Calculated properties

[PBEsol] Co₃FeSc₂, (10-10) film, thickness t ≈ 8 Å (ordered-cell indices): work function Φ = 3.45 eV
[SevenNet-0 (machine-learned potential)] CuPt₄La₂Si₃ (C222), In-for-Si substitution (5-fold site), 1 in every 9 substituted: substitutional energy = 0.83 eV
[HSE06] PdCs₂H₂ (Pnnm), (001) facet, film 13.6 angstroms in thickness: E_vac − E_VBM = 3.26 eV
[SevenNet-0 (machine-learned potential)] MnGdSb₂O₈ (P2): frequency of the highest optical mode at Γ in the computed cell = 655.6 cm-1
[PET-MAD-S 1.6 (machine-learned potential)] SnAg₆Sr₂ (P3̄m1): elastic stiffness constant C44 = 17.58 GPa, VRH Poisson's ratio = 0.399, longitudinal acoustic velocity (polycrystalline average) = 3.082 km s⁻¹, v_t (polycrystal) = 1.264 km s⁻¹, Θ_D (elastic) = 149.6 K
[r2SCAN] VSnS4 (P21/c), (001) surface, 6.2 Å film: surface formation energy = 0.19 J/m²
[r2SCAN] Co₂Y₅Si (Fmmm), Ca-for-Y substitution (5-fold site), 1 in every 20 substituted (remark: doubtful: it includes the strain energy of another functional's geometry): substitutional energy = 0.53 eV
[PET-OMat-S (machine-learned potential)] TaY₄N₅ (I4) (remark: without LO-TO splitting): maximum zone-center phonon frequency (no LO-TO splitting) = 502 cm-1
[vdW-DF-cx] chalcopyrite AlCuS₂: calculated largest energy gap near the Fermi level = 1.782 eV, calculated energy gap between occupied and unoccupied states = 1.782 eV [experimental value: band gap 3.49 eV (chalcopyrite)]
[r2SCAN+rVV10] Co3Cu4 (I4mm), (100) surface, 6.2 Å film: DOS within ~0.2 eV of E_F = 0.592 states/eV per atom, spin polarisation of the electronic states near the Fermi level = -50.88 %, maximum local spin moment = 2.084 Bohr magnetons
[PET-OMat-S (machine-learned potential)] Ti4Ru3Ag (Fmmm): isotropic shear modulus μ (Hill approximation) = 68.92 GPa, modulus of elasticity (Hill average) = 183.0 GPa, frequency of the highest optical mode at Γ in the computed cell = 307.6 cm-1, VRH Poisson's ratio = 0.328, longitudinal acoustic velocity (polycrystalline average) = 5.725 km s⁻¹, v_t (polycrystal) = 2.897 km s⁻¹
[LDA] AgPt₇ (Fm3̄m), neutral H in an interstitial position, 32-atom supercell, Pt-rich conditions (remark: doubtful: it includes the strain energy of another functional's geometry): formation energy = 0.03 eV
[PBEsol] Ga₄Cu₂AuAg₃ (Amm2) (remark: doubtful: it relaxed to a cell whose proportions differ from the given one's by over 8%): atomic volume = 15.5 Å³/atom
[PBEsol] RhMnBaP₂ (I4̄m2): atomic volume = 18.5 Å³/atom
[r2SCAN+rVV10] TiNbV (P4/nmm), (110) surface, 4.5 Å film: calculated energy band gap = 0.00 eV
[PBEsol] BaH₂I₂O₇ (C2/c), As-for-O substitution (site 4 of 4), 1 in every 14 substituted: average distance from the dopant site to its nearest neighbor = 1.921 angstrom, relative variation of the volume per atom = 13.87 %
[HSE12] BiAu₂Y₂ (P4/mbm): calculated energy band gap = 0.00 eV
[LDA] Al₆Ga₁₂O₂N₁₃As₃ (P31m), middle dopant–dopant configuration: DOS within ~0.4 eV of E_F = 0.116 states/eV per atom
[PBEsol] rock-salt GaN, Zr-for-Ga substitution, 1 in every 27 substituted: calculated largest energy gap near the Fermi level = 0.770 eV, calculated energy gap between occupied and unoccupied states = 0.000 eV [experimental value: undoped GaN (adamantine): band gap 3.4 eV (300 K)]
[r2SCAN+rVV10] Ga₃NiY₃Si₂ (P6̄2m): DOS within ~0.2 eV of E_F = 0.452 states/eV per atom
[HISS] InTi₄GeC₂ (P6̄m2), (112̄0) facet, film 4.6 angstroms in thickness: DOS within ~0.2 eV of E_F = 0.330 states/eV per atom
[r2SCAN] GaIn₃P₃As (Amm2): calculated largest energy gap near the Fermi level = 0.831 eV, calculated energy gap between occupied and unoccupied states = 0.831 eV
[HSE06] InLa₄Te₃ (I4/mmm), (100) facet, film 9.6 angstroms in thickness (remark: doubtful: it includes the strain energy of another functional's geometry): surface formation energy = 0.50 J/m²
[PBEsol] ZnMgSr, (001) film, ≈8-Å-thick layer with the outermost Sr substituted by Ba, indices in the ordered crystal's lattice basis: mean nearest-neighbour (NN) spacing = 3.037 angstrom, distance between the outermost atomic planes = 5.875 angstrom, nearest-neighbour distance from a substitution site to the rest of the slab = 3.424 angstrom